(112) tetragonal Au2BaGe2 surface (space group I4/mmm) by PBE -> work function 3.7 eV
FeSi (space group Pm-3m), (110) surface, no spin by PBE -> work function 4.9 eV
Pd5GaP (space group P4/mmm), (111) surface by r2SCAN -> work function 4.8 eV
(011) orthorhombic Rh2Ba surface (space group Imma) by r2SCAN -> work function 2.0 eV
(10-12) hexagonal PtCsSb surface (space group P63/mmc) by PBE -> work function 3.2 eV
LaRuSi (space group P4/nmm), (001) surface by PBE -> work function 2.3 eV
(10-12) TlZr2N MAX phase surface by r2SCAN+rVV10 -> work function 3.5 eV
(310) cubic ThPd3Se4 surface (space group Pm-3n) by r2SCAN+rVV10 -> work function 4.9 eV
AcNi2 (space group P6/mmm), (11-20) surface, no spin by PBE -> work function 3.2 eV
La2Ru2Al (space group C2/c), (110) surface by r2SCAN -> work function 2.3 eV
(112) tetragonal Ni2SrGe2 surface (space group I4/mmm), non-spin-polarized by PBE -> work function 3.7 eV
(021) C49 HfSi2 surface by PBE -> work function 4.7 eV; vs experiment: HfSi2 (Cmcm): work function 4.51 eV (298 K)